Calculated properties

Task: estimate the r²SCAN+rVV10 with HSE06 band edges result for Nb(110) [Im-3m]/CaF2(111) [Fm-3m] (remark: this method failed a lab check: a barrier's change between two metals on one substrate).
Answer: electron barrier 2.68 eV and hole barrier 6.81 eV

Task: estimate the r²SCAN+rVV10 with HSE06 band edges result for Ta(110) [Im-3m]/Sc2O3(110) [Ia-3] (remark: this method failed a lab check: a barrier's change between two metals on one substrate).
Answer: electron barrier 1.32 eV and hole barrier 4.36 eV

Q: What does r²SCAN+rVV10 with HSE06 band edges give for Pt(100) [Fm-3m]/CuBS2(110) [I-42d] (remark: this method failed a lab check: a barrier's change between two metals on one substrate)?
A: The electron barrier is 1.58 eV and the hole barrier is 1.15 eV.

Q: What does r²SCAN+rVV10 with HSE06 band edges give for P63/mmc Zr3Al3C5(0001) on Cmc21 SrBi2Ta2O9(100), fit 2 (remark: this method failed a lab check: a barrier's change between two metals on one substrate)?
A: The electron barrier is 0.857 eV and the hole barrier is 2.88 eV.